Calculations on B2 BaS with the study of doping limits (r2SCAN, against HSE06's band edges) yield a p-type dopability limit above the valence band edge of 0.47 eV, an n-type doping limit below the conduction band minimum of 0.26 eV and a larger of the n-type and p-type doping limits of 0.47 eV.

With RPBE, we obtain for a (0 0 1) slab of KNi4Ge3 in P4/mmm an E_ads(H) from RPBE of -0.05 eV.